{"formula": "AuGa2", "sg": "Fm-3m", "lab value": "electron–phonon coupling constant = 0.442 (fluorite, single crystal, by McMillan's formula, from measured Tc, assuming mu* = 0.1)", "xc": "r²SCAN", "remark": "not checked against measurements", "λ_e-ph": 0.577, "transport EPC constant λ_tr": 0.531, "logarithmic mean phonon energy, ω_log [meV]": 8.74}
{"formula": "Se_ad on free-standing ML 2H-MoS2", "xc": "r²SCAN+rVV10", "remark": "not checked against measurements", "binding energy of the free neutral atom to the sheet (positive if bound) [eV]": 1.52}
{"formula": "interstitial C atom beneath the IrSi(011) surface with Si termination", "case": "axes b < a < c, 1.3 C atoms/nm², most stable site 2.15 to 4.3 Å deep", "xc": "rev-vdW-DF2", "remark": "a whole plane shifted sideways, so it may depend on the slab's size", "vertical position of C above the clean surface's outermost atoms [Å]": -4.55, "C–Si nearest-neighbour distance [Å]": 1.95, "C–Ir nearest-neighbour distance [Å]": 1.96, "C Bader charge [e]": -1.02}
{"formula": "baddeleyite-type HfO2", "case": "Br_{O} defect, O sublattice position coordinated by 3 Hf atoms, mean separation 2.08 Å, total spin magnetization 1 μB (charge state +4), 0 μB (charge state +3)", "xc": "HSE06", "remark": "it has rearranged away from the named sites; one charge is never the lowest (negative U); the host also self-traps holes; such energies were too low in their lab check", "vertical excitation energy from the VBM to the defect level, initial charge state +4 [eV]": 1.32}
{"formula": "GaN", "case": "Fe_{Ga}-v_{N} complex, charge +2, spin 2, about Cs symmetry, nucleus: Ga with 3 N at 1.87 to 1.88 Å, 3.66 Å from the atom with the most spin", "xc": "PBEsol on HSE06 geometries", "remark": "the isotropic part lacks core polarization", "⁶⁹Ga isotropic hyperfine coupling [MHz]": 1.22, "dipolar hyperfine coupling T(⁶⁹Ga) (A∥ = A_iso + 2T) [MHz]": -1.36}
{"formula": "amorphous In-Ga oxide (In:Ga = 3:1)", "case": "O atom (bonded to 3 In; 2.98 Å from the defect) at interstitial H (charge -1; as a hydroxyl; nearest metals In at 2.5 Å, In at 2.5 Å, In at 2.8 Å, In at 3.0 Å and In at 3.1 Å)", "xc": "r²SCAN", "remark": "not checked against measurements; a learned potential made the glass; it may ionize in a larger cell; metals trap two of the electrons, and in HSE06 such forms are almost never as stable as charge +1; includes a lasting rearrangement of the glass; without the cell's charged background, about 0.2 eV higher per unit of positive charge; with the core hole its sign may differ", "O 1s BE shift (initial state only) vs. mean O BE of the defect-free film [eV]": -0.49, "O 1s binding energy shift in the initial-state approximation, relative to the same atom without the defect [eV]": 0.04}
{"formula": "a vacancy of S beside a vacancy of S across the layer in free-standing monolayer 1T-HfS2", "xc": "r²SCAN+rVV10", "remark": "depends on the cell's size; not checked against measurements", "pairing energy for neutral defects (isolated defects minus complex) [eV]": -0.25}
{"formula": "gas-phase dissociative ionization e⁻ + Pt(allyl)2 → Pt(allyl) + allyl⁺ + 2 e⁻", "xc": "r²SCAN-D4//ωB97X-D3(BJ)", "remark": "not checked against measurements", "reaction threshold energy from thermochemistry at 0 K [eV]": 12.17}